Simulation summary

When a Ga atom (neighbours O at 1.80, 1.85 and 1.86 Å; nearest metal In at 2.95 Å; 1.65 Å from the defect) with the most spin in its sphere at an O vacancy (charge +1; the missing O was bonded to 2 In and 1 Ga; nearest metals Ga at 1.7 Å, In at 1.9 Å, In at 2.7 Å, Ga at 3.1 Å and Ga at 3.2 Å) in amorphous InGaO_x (In/Ga = 1/1) is calculated with LAK on r2SCAN geometries (remark: a learned potential made the glass; this form is never the stable one in HSE06), the site-projected s spin magnetisation (PAW sphere) is 0.071 electrons, the p spin population ρ_p inside the atom's PAW sphere is 0.094 electrons and the d-orbital spin population in the atom's PAW sphere is 0.010 electrons. When an interstitial fluorine atom next to a substitutional carbon impurity at the oxygen site in α-quartz silicon(IV) oxide (charge 0, spin 1/2, about C1 symmetry, nucleus: O with 2 Si at 1.61 to 1.62 Å, 2.74 Å from the atom with the most spin) is calculated with hybrid DFT (HSE06), the smallest-magnitude principal value of the ¹⁷O hyperfine tensor is -7.07 MHz, the ¹⁷O A-tensor eigenvalue of intermediate magnitude is -7.15 MHz, the ¹⁷O A-tensor eigenvalue of largest magnitude is -13.6 MHz and the core-polarization contribution to the ¹⁷O isotropic hyperfine coupling constant is 1.34 MHz. When a free pair of neutral iodine and rhenium atoms (vs. E_cm, classical scattering on the repulsive part of V(r), lowest state found) is calculated with scalar-relativistic MP2 (remark: not checked against measurements), the σ_MT(E = 100 eV) is 5.87 Å², the σ_MT(E = 300 eV) is 3.81 Å², the σ_MT(E = 1000 eV) is 2.17 Å² and the σ_MT(E = 3000 eV) is 1.22 Å². When polar orthorhombic (Pca21) ZrO2 ((011) film at 0% biaxial strain) is calculated with r2SCAN+rVV10, the volume/cation is 33.90 Å3, the average polar anion displacement relative to the fluorite structure is 0.289 Å and the mean of the two in-plane normal stresses (positive in tension) is 0.0 GPa. When the reaction of [Sn(H2O)5]²⁺ with NH3 in water to give [Sn(NH3)(H2O)5]²⁺ is calculated with DLPNO-CCSD(T)/CBS//B3LYP-D4 plus ωB97M-V/SMD solvation with no outer waters (remark: the same calculation in ωB97M-V/SMD missed its lab check; the method's mean absolute error on like measurements is 9.5 log units), the log10 of the complex formation constant at 25 °C is 4.9. We ran LAK + Boltzmann transport with a constant mean free path on NiTe (R-3m) (r2SCAN structure) (remark: not checked against measurements; without dispersion, so weakly bound layers or chains may lie too far apart) and found that its orbital magnetoresistance with the field perpendicular to the current (three-axis average, field × mean free path = 100 T nm) is 0.58 %, its orbital magnetoresistance with the field perpendicular to the current (three-axis average, field × mean free path = 1000 T nm) is 20 %, its three-axis-averaged longitudinal orbital magnetoresistance at Bλ = 100 T·nm is 0.24 % and its three-axis-averaged longitudinal orbital magnetoresistance at Bλ = 1000 T·nm is 8.3 %. When MoO2Cl2 adsorbed on a full inhibitor layer of trimethoxy(propyl)silane (bound by Si(nPr)(OMe)3 + H* → SiC5H13O2* + CH4O; 1.6 per nm²) on amorphous Ta2O5 surface bearing 4.7 OH groups per nm² (slab cell with a surface area of 1.27 nm²) is calculated with transition-state theory on ωB97M-V//r2SCAN+rVV10 (remark: not checked against measurements; one patch of a glass that a learned potential made; the slab has a lower form; with estimated vibrations), the activation energy for molecular desorption from the Arrhenius equation at 400 °C is 0.90 eV, the common logarithm of k_des in s⁻¹ for the molecularly adsorbed species leaving intact at 250 °C is 9.2, the common logarithm of k_des in s⁻¹ for the molecularly adsorbed species leaving intact at 400 °C is 11.1 and the common logarithm of k_des in s⁻¹ for the molecularly adsorbed species leaving intact at 550 °C is 12.3. When the elementary step MoOF4* + Zn* → MoOF3* + ZnF* on Mo(110) is calculated with RPBE//rev-vdW-DF2 (remark: only an estimate, as no saddle converged; further bonds break past the saddle), the activation energy relative to the separately adsorbed reactants is 0.55 eV.